DFT results

We ran PBE+D3(BJ) on HfSnS2Se2 (space group P2/m) (+0.5% biaxial strain in the (100) plane) and found that its electronic density of states at the Fermi level N(E_F) is 0.141 states/eV per atom, its E(ε) − E(0) is 0.471 meV atom⁻¹ and its mean in-plane stress (negative in compression) is 0.611 GPa.

We ran DFT-PBEsol on PtIrMn6 (space group P-6m2) and found that its electronic density of states at the Fermi level N(E_F) is 0.777 states/eV per atom.

We ran rev-vdW-DF2 on ordered Cd0.5Zn0.5O (space group P4/mmm) and found that its electronic density of states at the Fermi level N(E_F) is 0.097 states/eV per atom.

We ran DFT (LDA) on manganese(II) telluride (space group P63/mmc) (16 GPa) (remark: doubtful) and found that its electronic density of states at the Fermi level N(E_F) is 0.764 states/eV per atom and its mean carrier speed at the Fermi energy is 3.724 10⁵ m/s.

We ran revTPSS on MoTi (space group Cmmm) and found that its electronic density of states at the Fermi level N(E_F) is 1.195 states/eV per atom and its mean carrier speed at the Fermi energy is 4.392 10⁵ m/s.

When Zr4In2BO (space group P-3m1) (at 8 GPa) is calculated with revTPSS, the electronic density of states at the Fermi level N(E_F) is 0.470 states/eV per atom.

When Bi2Ga2AlN5 (space group I-4m2) (on the lattice of In2Ga2AlN5) is calculated with DFT-PBEsol, the electronic density of states at the Fermi level N(E_F) is 0.233 states/eV per atom.

When hcp Pt (space group P63/mmc) is calculated with r²SCAN+rVV10 (remark: doubtful), the electronic density of states at the Fermi level N(E_F) is 1.399 states/eV per atom.

When Ni2CoCu3P3 (space group Amm2) (ε_biax = -0.5% in the (010) plane) is calculated with DFT-PBE, the electronic density of states at the Fermi level N(E_F) is 0.524 states/eV per atom and the E(ε) − E(0) is 0.563 meV atom⁻¹.

When CuBa2Te3 (space group P-6) (6 GPa) is calculated with DFT-PBEsol (remark: doubtful), the electronic density of states at the Fermi level N(E_F) is 0.273 states/eV per atom.

We ran DFT-PBEsol on InAgPdFe (space group F-43m) (8 GPa) and found that its electronic density of states at the Fermi level N(E_F) is 0.744 states/eV per atom, its mean carrier speed at the Fermi energy is 3.762 10⁵ m/s, its spin polarization near the Fermi level is -58.17 % and its largest local spin magnetic moment μ_spin is 2.988 μB.

We ran DFT-r2SCAN on Ta (space group Im-3m) and found that its electronic density of states at the Fermi level N(E_F) is 1.211 states/eV per atom and its mean carrier speed at the Fermi energy is 6.373 10⁵ m/s.

We ran DFT-PBEsol on ZrNbCN (space group P4/mmm) (12 GPa) and found that its electronic density of states at the Fermi level N(E_F) is 0.334 states/eV per atom and its mean carrier speed at the Fermi energy is 8.202 10⁵ m/s.

When ReMoTe4 (space group P-6m2) (1.5 GPa) is calculated with DFT-PBE (remark: doubtful: the k-mesh, or the interpolation on it, may be too coarse), the electronic density of states at the Fermi level N(E_F) is 0.599 states/eV per atom and the spin polarization near the Fermi level is 43.43 %.

When Pd3Ir (space group P-6m2) (6 GPa) is calculated with DFT (LDA), the electronic density of states at the Fermi level N(E_F) is 1.720 states/eV per atom.

We ran DFT-PBEsol on SbGaAsN (space group I212121) and found that its electronic density of states at the Fermi level N(E_F) is 0.173 states/eV per atom.

We ran DFT-PBEsol on tungsten disilicide (space group P6/mmm) and found that its electronic density of states at the Fermi level N(E_F) is 0.415 states/eV per atom and its mean carrier speed at the Fermi energy is 8.005 10⁵ m/s.

We ran rev-vdW-DF2 on CoPtGeSi (space group Pmn21) and found that its electronic density of states at the Fermi level N(E_F) is 0.184 states/eV per atom.

When rock salt titanium monocarbide (ε_biax = +3% in the (111) plane) is calculated with DFT-r2SCAN, the electronic density of states at the Fermi level N(E_F) is 0.141 states/eV per atom, the E(ε) − E(0) is 30.31 meV atom⁻¹ and the mean in-plane stress (negative in compression) is 15.45 GPa.

When FeTiLa2O6 (space group P4/mmm) (5 GPa) is calculated with r²SCAN+rVV10, the electronic density of states at the Fermi level N(E_F) is 0.225 states/eV per atom and the spin polarization near the Fermi level is -61.17 %.

We ran DFT-r2SCAN on NiTi2HfSi4 (space group Pm) and found that its electronic density of states at the Fermi level N(E_F) is 0.528 states/eV per atom.

We ran DFT (LDA) on nickel titanium (space group P4/nmm) (under biaxial strain of +3% in the (001) plane, other dimensions fixed) and found that its electronic density of states at the Fermi level N(E_F) is 1.341 states/eV per atom, its mean carrier speed at the Fermi energy is 2.001 10⁵ m/s, its E(ε) − E(0) is 25.86 meV atom⁻¹ and its mean in-plane stress (negative in compression) is 9.976 GPa.

We ran DFT (LDA) on Sn2CuAu (space group Imm2) and found that its electronic density of states at the Fermi level N(E_F) is 0.287 states/eV per atom.

When WNbS2Se2 (space group P-6m2) (in the ReWS2Se2 lattice) is calculated with rev-vdW-DF2, the electronic density of states at the Fermi level N(E_F) is 0.869 states/eV per atom.